First-principles data

## Sc2MgN (space group P63/mmc)
MS1 results
remark: doubtful: it includes the strain energy of another functional's geometry
formation energy from the elements: -0.97 eV/atom

## NpGa2 (space group Fd-3m)
LDA results
formation energy from the elements: 0.02 eV/atom

## PtCo2Mo (space group I4/mmm)
r2SCAN results
remark: doubtful: it includes the strain energy of another functional's geometry
formation energy from the elements: 0.03 eV/atom

## InKO2 (space group R-3m)
LDA results
formation energy from the elements: -1.57 eV/atom

## Ga5N2P2As (space group C2221)
r2SCAN results
formation energy from the elements: -0.36 eV/atom

## V4NbCN4 (space group R3m)
BEEF-vdW results
remark: doubtful: it includes the strain energy of another functional's geometry
formation energy from the elements: -0.81 eV/atom

## TiTa3B4 (space group Pmm2)
MACE-MPA-0 (machine-learned potential) results
formation energy from the elements: -0.85 eV/atom

## SnAsS3 (space group C2/m)
r²SCAN+rVV10 results
formation energy from the elements: -0.28 eV/atom